{"compound": "tetragonal GeSi₃", "space_group": "P4̄m2", "system": "Si-site Mg (MgSi), an ordered alloy, on the 2g site with 2 Si + 2 Ge neighbours at a mean 2.38 Å", "method": "DD-RSH-CAM", "nearest-neighbor Mg-Si distance (charge state -1) [Å]": 2.50, "Mg dopant offset from the lattice site at q = -1 [Å]": 0.05}